* low-cristobalite SiO₂(101) (single-silanol coverage: 4.9 nm⁻²), band of the bend of OH bonded to Hf and Si (one mode per cell) at the reacting site before the step O-HfI3* + H2S → O-HfI2(SH)* + HI (earlier: HfI4 binds at O-H and loses I as HI), cell area 1.6 nm²: r2SCAN+rVV10 (remark: such values missed their lab check in r2SCAN+rVV10) harmonic wavenumber 1148 cm-1, harmonic wavenumber with D in place of H 872 cm-1